Compound & Symmetry & Case & experimental value & Theory & Remark & Surface energy per unit area [J m-2] \\
\hline
NaH3Se2O6 & P21/c & (100) surface & - & r²SCAN+rVV10 & - & 0.23 \\
BaSn$_3$S$_4$ & P2$_1$/c, #14 & (100)-oriented surface & - & r²SCAN+rVV10 & - & 0.35 \\
Sc$_2$Ni$_4$Ga$_3$ & Cmce, #64 & (131)-oriented surface, NM calculation & - & r2SCAN & - & 1.68 \\
SrPd3Bi2 & C2/m & (100) surface & - & r²SCAN+rVV10 & - & 0.80 \\
LiSrIn$_4$ & Immm, #71 & (011)-oriented surface & - & r2SCAN & - & 0.68 \\
BiTiRuO6 & P312 & (10-11) surface & - & r2SCAN & - & 0.78 \\
La$_3$MgBi$_5$ & P6$_3$/mcm, #193 & (11-20)-oriented surface & - & r²SCAN+rVV10 & - & 0.73 \\
K$_2$TeSe$_3$ & P2$_1$/c, #14 & (100)-oriented surface & - & r²SCAN+rVV10 & - & 0.17 \\
bcc Fe & Im-3m, #229 & (110)-oriented surface & Fe (bcc, Im-3m): mean surface energy = 2.1 J/m² & r²SCAN+rVV10 & - & 2.84 \\
Ag$_2$CdSiTe$_3$S & Cm, #8 & (001)-oriented surface & - & r²SCAN+rVV10 & - & 0.37 \\
BiTiNbO6 & P1 & (1-10) surface & - & r²SCAN+rVV10 & - & 1.00 \\
Be$_2$GeSiP$_4$ & I-4, #82 & (121)-oriented surface & - & r2SCAN & - & 1.24 \\
CaLa$_2$Sb$_2$ & I4/mmm, #139 & (110)-oriented surface & - & r²SCAN+rVV10 & - & 0.73 \\
Cd2Sn2As3P & C2 & (30-1) surface & - & r2SCAN & - & 0.61 \\
GdGaO3 & Pnma & (120) surface & - & r2SCAN & - & 1.48 \\
Rb$_2$SiP$_2$ & Ibam, #72 & (100)-oriented surface & - & r²SCAN+rVV10 & - & 0.33 \\
O3-type KCrO$_2$ & - & (10-17)-oriented surface & - & r²SCAN+U & - & 0.83 \\
Sc$_4$Zn & I4/mmm, #139 & (103)-oriented surface & - & r2SCAN & - & 1.30 \\
WCo$_3$ & P-6m2, #187 & (11-23)-oriented surface & - & r2SCAN & perhaps lowered by a distortion & 2.21 \\
NaSi & C2/c, #15 & (11-1)-oriented surface & - & r²SCAN+rVV10 & - & 0.41 \\
LiScW$_2$O$_8$ & C2/c, #15 & (130)-oriented surface & - & r²SCAN+rVV10 & - & 0.95 \\
Y2ZrN3 & C2/m & (10-1) surface & - & r2SCAN & - & 1.28 \\
Pb$_4$Hf$_3$TiO$_{12}$ & Pm, #6 & (100)-oriented surface & - & r2SCAN & - & 1.00 \\
NbCuGe & P4/nmm, #129 & (112)-oriented surface & - & r2SCAN & - & 1.76 \\
Cd$_4$BeTe$_5$ & I-4, #82 & (132)-oriented surface & - & r2SCAN & - & 0.29 \\
Y2Ge & Pnma & (001) surface & - & r²SCAN+rVV10 & - & 1.23 \\
pyrite-type CuS$_2$ & - & (210)-oriented surface & - & r2SCAN & - & 0.45 \\
Ag$_5$Te$_4$ & I4/m, #87 & (110)-oriented surface & - & r²SCAN+rVV10 & - & 0.31 \\
SmZn2 & Imma & (010) surface & - & r2SCAN & - & 1.27 \\
SrMgIn$_2$ & Cmcm, #63 & (001)-oriented surface & - & r²SCAN+rVV10 & - & 0.67 \\
Tb2MgNi2 & P4/mbm & (110) surface, no spin & - & r²SCAN+rVV10 & - & 1.42 \\
YZnSn & P63/mmc & (0001) surface & - & r2SCAN & - & 1.26 \\